crystal & space group & case & functional & remark & result \\
\hline
GaAuSTe & Cc, No. 9 & - & r2SCAN meta-GGA & - & electron band mass 0.34 m0 \\
intermetallic NbNiCuAl & P$\bar{6}$m2, No. 187 & - & DFT (PBEsol) & - & C$_{33}$ 341.2 GPa; C$_{44}$ 83.13 GPa; ν$_{H}$ 0.289; polycrystalline P-wave velocity 6.380 km s⁻¹; v$_{t}$ (polycrystal) 3.478 km s⁻¹; elastic Debye temperature θ$_{D}$ 483.5 K \\
V3In & Pm-3n & on the lattice of Ta3In & MS-PBEl & - & magnetic moment per atom 0.5 μB/atom \\
chalcopyrite BeSiAs$_{2}$ & I$\bar{4}$2d, No. 122 & - & DFT (PBEsol) & - & incompressibility 82 GPa \\
intermetallic Hf$_{2}$ZrGa$_{3}$Al$_{6}$ & Fmmm, No. 69 & (001) in-plane biaxial strain of -0.8% & PET-MAD-S 1.6 (machine-learned potential) & - & minimum optical phonon frequency ω$_{min}$ at the Γ point (imaginary modes negative) 71.39 cm⁻¹ \\
CoFeMn$_{2}$Y$_{2}$Ge$_{4}$ & C222, No. 21 & - & DFT-LDA & doubtful: it includes the strain energy of another functional's geometry & ΔH$_{mix}$ relative to YMnFeGe$_{2}$ (I$\bar{4}$m2) and YMnCoGe$_{2}$ (I$\bar{4}$m2) 1.213 meV atom⁻¹ \\
Cd$_{3}$Mg$_{2}$S$_{3}$Se$_{2}$ & R3m, No. 160 & - & HSE03 & - & computed min. direct gap 1.744 eV \\
YAgSe$_{2}$ (yttrium silver selenide) & C2/m, No. 12 & (010) in-plane biaxial strain of +0.5% & DFT (PBEsol) & without LO-TO splitting & top zone-centre optical mode 200 cm⁻¹ \\